- GaAlN2 in P3m1, (10-10) surface, top layer GaN, then AlN, from the bulk band edges: DFT-HSE06 ionization potential (IP) 6.45 eV
- SrGe2 in Pnma, (100) surface, ending in Sr over Ge, from the bulk band edges: DFT-HSE06 ionization potential (IP) 3.54 eV
- Cu6TaNbS8 in P-4m2, (001) surface, top layer half a layer of Cu, then 4 S, from the bulk band edges: DFT-r2SCAN ionization potential (IP) 4.74 eV
- Ba5Nb2O10 in Cmc21, (010) surface, ending in half a plane of Ba over half a plane of Ba and O, from the bulk band edges: DFT-HSE06 ionization potential (IP) 4.83 eV
- Cu2AlBSe4 in I-4, (102) surface, top layer Se, then Cu2AlBSe2, from the bulk band edges: DFT-HSE06 ionization potential (IP) 5.90 eV
- Li2CuW2O8 in P-1, (101) surface, top layer Li, then O and O, from the bulk band edges: DFT-r2SCAN ionization potential (IP) 6.23 eV
- Ag4MnGe2S7 in Cc, (11-1) surface, top layer S, then Ag, from the bulk band edges: DFT-r2SCAN ionization potential (IP) 5.86 eV
- LN-type zinc metastannate, (0001) surface, top layer half a layer of Sn, then 3 O, from the bulk band edges: DFT-r2SCAN ionization potential (IP) 7.76 eV
- Ca2HfSnN4 in P2/m, (31-1) surface, top layer N (out of Ca2HfSnN4), then Ca2HfSnN3 (out of Ca2HfSnN4) and Ca2HfSnN4, from the bulk band edges: DFT-r2SCAN ionization potential (IP) 3.99 eV
- B-Nb2O5 in C2/c, (111) surface, ending in O over O and O, from the bulk band edges: DFT-HSE06 ionization potential (IP) 8.29 eV; vs experiment: Nb2O5 (phase not stated): ionisation energy 7.79 eV
- LiAlSi2O6 in C2/c, (110) surface, ending in O over AlO, from the bulk band edges: DFT-HSE06 ionization potential (IP) 9.14 eV
- BiCuSe2 in Pnma, (100) surface, top layer Se, then Se and Bi, from the bulk band edges: DFT-HSE06 ionization potential (IP) 4.66 eV
- HgCdTe2 in P-4m2, (100) surface, top layer CdTe, then HgTe, from the bulk band edges: DFT-HSE06 ionization potential (IP) 5.41 eV
- MgSnN2 in Pna21, (100) surface, ending in MgSnN2 over MgSnN2, from the bulk band edges: DFT-r2SCAN ionization potential (IP) 5.55 eV
- Ba3ZrS5 in I4/mcm, (112) surface, top layer half a layer of Ba4S2, then 2 S, from the bulk band edges: DFT-HSE06 ionization potential (IP) 3.88 eV
- La2Fe2S5 in Cmc21, (010) surface, top layer FeS2, then S, from the bulk band edges: DFT-HSE06 ionization potential (IP) 5.82 eV
- BaInGaF6 in P3m1, (11-22) surface, ending in half a plane of F over InF, from the bulk band edges: DFT-HSE06 ionization potential (IP) 6.02 eV
- Al4SbAs3 in P-43m, (210) surface, ending in half a plane of SbAs over Al, from the bulk band edges: r2SCAN+rVV10 ionization potential (IP) 5.67 eV
- Mg2SnSiAs4 in I-4, (110) surface, top layer As, then MgSn, from the bulk band edges: r2SCAN+rVV10 ionization potential (IP) 5.38 eV
- Ba2Cd(HPO4)2(H2PO4)2 in P21/c, (011) surface, ending in H (out of BaHO2) over BaO2 (out of BaHO2) and HO, from the bulk band edges: DFT-r2SCAN ionization potential (IP) 6.47 eV
- Rb2ZnH4 in Pnma, (001) surface, ending in Rb over 2 H, from the bulk band edges: DFT-r2SCAN ionization potential (IP) 4.33 eV
- yttrium carbodiimide (Y2(CN2)3) in R-3c, (01-12) surface, top layer N, then C, from the bulk band edges: DFT-r2SCAN ionization potential (IP) 6.55 eV
- MgCd4S5 in R3m, (11-20) surface, ending in MgCd4S5 over MgCd4S5, from the bulk band edges: r2SCAN+rVV10 ionization potential (IP) 6.20 eV
- Ba3B6O11F2 in P21, (001) surface, ending in BaO over BO, from the bulk band edges: DFT-HSE06 ionization potential (IP) 6.42 eV